According to rev-vdW-DF2, the band of the Al-As stretch of AsH bonded to Al and C (mixed with the motion of the slab's own bonds; one mode per cell) at the reacting site after the step AsH2C(CH3)3(g) → AsHC(CH3)3* + H* (at two bonded surface atoms (bare Al and bare As)) on clean AlAs(110) (simulation cell of 1.4 nm²) (remark: the product may have lower forms) has an average bond length for the stretching mode of 2.486 angstrom.

At the scalar-relativistic Hartree-Fock level, a two-atom system of uncharged In and Os in free space (spin-polarized (unrestricted), lowest state found) (remark: unlike r2SCAN's) shows a number of unpaired electrons (n_α − n_β) at r = 1.5 Å of 3 and a number of unpaired electrons (n_α − n_β) at r = 1.6 Å of 3.

According to r²SCAN+rVV10, an Sb_2 cluster adsorbed on the α-cristobalite SiO₂(101) surface at a coverage of 4.9 single silanols/nm² (lowest-energy geometry found, no chemical reaction with the support) (remark: this method missed its lab check) has an average adatom–adatom binding energy per atom of the cluster, isolated-adatom reference (positive = attractive) of 1.41 eV, a reaction energy for cluster(N) → cluster(N−1) + isolated adatom, all adsorbed of 2.83 eV and a binding energy per atom relative to free atoms (positive = bound) of 1.61 eV.

At the RPBE//r²SCAN+rVV10 level, the reaction SiCl4(g) → SiCl3* + Cl* (dissociative adsorption) at two neighbouring atoms of a step's edge (bare Si and bare Si) on otherwise H-covered 4H-SiC(000-1) with bilayer steps (2.62 nm² cell) (remark: r2SCAN+rVV10 missed its lab check on barriers; a spin crossing wasn't calculated; a structure isn't fully relaxed; its electronic state is in doubt) shows an apparent activation energy (TS relative to the separated reactants) of 0.76 eV.